DFT results

scalar-relativistic r²SCAN predicts that the O + Hf system (two neutral atoms in free space) (lowest state identified, atoms colliding head-on, vs. initial relative kinetic energy) (remark: not checked against measurements) has a minimum approach distance at an energy of 300 eV of 0.671 Å, a minimum approach distance at an energy of 1000 eV of 0.4732 Å and a minimum approach distance at an energy of 3000 eV of 0.3219 Å.

binary-encounter-Bethe (BEB) theory on Hartree-Fock orbitals with an ωB97M-V threshold gives gaseous ReO(NMe2) (name: (dimethylamido)oxorhenium) (remark: not checked against measurements; Hartree-Fock's electronic state may differ from DFT's) an electron-impact ionisation rate coefficient for Maxwellian electrons at kT = 2 eV of 5.7e-16 m³/s, an electron-impact ionisation rate coefficient for Maxwellian electrons at kT = 3 eV of 3.5e-15 m³/s, an electron-impact ionisation rate coefficient for Maxwellian electrons at kT = 5 eV of 2e-14 m³/s and an electron-impact ionisation rate coefficient for Maxwellian electrons at kT = 10 eV of 9.5e-14 m³/s.

rev-vdW-DF2 gives the reaction Ti(N(CH3)2)2(CH3)Cl* → Ti(N(CH3)2)2Cl* + CH3* on Al-terminated γ-TiAl(110) a Ti–C distance in the transition state, breaking bond of 3.45 Å, a magnitude of the imaginary vibrational wavenumber at the saddle point, slab kept rigid of 44 cm⁻¹, a total net Bader charge of the adsorbed species in the TS geometry of -1.59 e and a zero-point energy correction to the forward activation energy of -0.03 eV.

PBEsol predicts that an In_Rh center in fcc rhodium (remark: this method missed its lab check) has a ΔEf at a hydrostatic volume change ΔV/V0 = -1.5% of 147 meV, a ΔEf at a hydrostatic volume change ΔV/V0 = +1.5% of -144 meV, a change in defect formation energy at -2% biaxial strain in the (111) plane of 283 meV, a change in defect formation energy at +2% biaxial strain in the (111) plane of -290 meV, a ΔEf at -1% strain under uniaxial stress along [100] of 36 meV and a ΔEf at +1% strain under uniaxial stress along [100] of -39 meV.

rev-vdW-DF2 gives adsorbed SiH₂Cl on the Ni/Si-terminated (111) surface of NiSi at a cyclopentadienyl precoverage of 1.9 nm⁻² (lateral cell area: 1.54 nm²) a shortest Si(adsorbate)–Si(surface) bond length of 2.35 Å, a max. Si-H bond length (adsorbate) of 1.50 Å and a r(Si–Cl) within the adsorbate of 2.11 Å.

optB88-vdW//r²SCAN+rVV10 gives the reaction O-H* + HfCp(NMe2)3 → O-Hf(C5H5)(NMe2)2* + HNMe2 (HfCp(NMe2)3 = (cyclopentadienyl)tris(dimethylamido)hafnium) at a full inhibitor layer of trimethoxy(phenyl)silane (bound by SiPh(OMe)3 + H* → SiC8H11O2* + CH4O; 2.1 per nm²) on amorphous SiO₂ surface with an OH density of 4.1 nm⁻² (slab cell with a surface area of 1.45 nm²) (remark: not checked against measurements; an unconfirmed saddle; one patch of a glass that a learned potential made; the slab has a lower form) a transition-state energy referenced to the reactants at infinite separation of -0.06 eV, an Ea from the adsorbed state of 0.95 eV and a shift of the transition-state energy by the inhibitor, inhibited less uninhibited surface, each at its best site of 1.84 eV.

B3LYP-D4/C-PCM predicts that the splitting of the Si-H bond of the SiGe model compound SiH₂(GeH₃)-H by the F⁻ anion in water (3 extra explicit H2O, [etchant] = 1 M, associative pathway) (remark: this method missed its lab check) has a free-energy increase ΔG at 25 °C between the two states identified by ωB97M-V as setting the barrier of 125.6 kJ mol⁻¹.

scalar-relativistic PBE0 predicts that the Ba + Ir system (two neutral atoms in free space) (lowest state identified, atoms colliding head-on, vs. initial relative kinetic energy) (remark: not checked against measurements) has a minimum approach distance at an energy of 300 eV of 1.020 Å, a minimum approach distance at an energy of 1000 eV of 0.770 Å and a minimum approach distance at an energy of 3000 eV of 0.568 Å.

r²SCAN+rVV10 predicts that a single copper adatom on copper (100) with cobalt on a quarter of the top-layer lattice sites (remark: this method missed its lab check on metal adatoms; the added element's arrangement is assumed) has an Eb of the adatom relative to the free atom (negative = bound) of -3.447 eV.

HSE06 on r²SCAN geometries gives an O atom (bonded to 3 In and 1 Zn; 2.67 Å from the defect) at interstitial H (charge -1; as H on metal; nearest metals In at 1.8 Å, In at 2.1 Å, In at 2.7 Å, Zn at 3.1 Å and Zn at 3.4 Å) in amorphous oxide of In and Zn in the atomic ratio 2:1 (remark: such values missed their lab check; a learned potential made the glass; usually not the lowest form at this charge) a ¹⁷O quadrupole coupling constant (C_Q) of 3.05 MHz.

PBE0-D3(BJ) gives gaseous TiCl4(PH3) a magnitude of the dipole moment of 4.15 D, an energy of the highest occupied molecular orbital of -8.24 eV, a computed frontier orbital energy gap of 4.77 eV, a ZPVE of 85.8 kJ mol⁻¹, a S°(298 K) of 426 J/(mol K) and a harmonic vibrational frequency of the most intense IR band of 471 cm⁻¹.

scalar-relativistic PBE0 gives the C + Fe system (two neutral atoms in free space) (most stable electronic state found within the spin-unrestricted approach) (remark: unlike r2SCAN's) a N↑ − N↓ at 0.2 Å separation of 0.00 and a N↑ − N↓ at 0.45 Å separation of 0.00.

RPBE on r²SCAN+rVV10 geometries predicts that one iridium atom on an unsupported, defect-free monolayer of 1T-HfS₂ (remark: the same calculation in r2SCAN+rVV10 missed its lab check; may not be converged) has an energy at the penetration transition state, referenced to the free atom of -2.17 eV.

CCSD(T)//ωB97X-D3(BJ) gives the dissociative attachment process e + BHCl₂ → H⁻ + BCl₂ in the gas phase (remark: not checked against measurements) a thermodynamic threshold energy at 0 K of 3.74 eV.

B2GP-PLYP-D3(BJ)//ωB97X-D3(BJ) predicts that the capture of a free electron by vapor-phase Ni(OH)₂ with dissociation to Ni(OH)⁻ + OH (remark: not checked against measurements; a ground state's spin is unsure) has a thermodynamic threshold energy at 0 K of 3.26 eV.

ωB97X-D3(BJ) predicts that gaseous MoFCl3⁻ (quartet, anion of: trichlorofluoromolybdenum) has a largest Cl–Mo–F bond angle of 123 °.